compound & symmetry & system & method & E$_{vac}$ − E$_{VBM}$ [eV] \\
\hline
Zr$_{3}$MoN$_{6}$(110) slab & Cmc2$_{1}$ & - & r2SCAN & 5.4 \\
CsUF6 & R-3 & (11-20) surface & r2SCAN+rVV10 & 6.6 \\
NbSeOF$_{7}$(100) slab & Pnma & - & r2SCAN+rVV10 & 10.0 \\
SiTe(010) slab & Cmc2$_{1}$ & - & r2SCAN+rVV10 & 4.7 \\